Calculated properties

formula  system  theory  remark  Gibbs energy change on reaction at 700 K and 1 bar [kJ/mol]
gas-phase reaction Cr(CO)5(NCMe) → Cr(CO)4(NCMe) + CO  NCMe: acetonitrile  ωB97M-V//PBE0-D3(BJ)  this method missed its lab check  25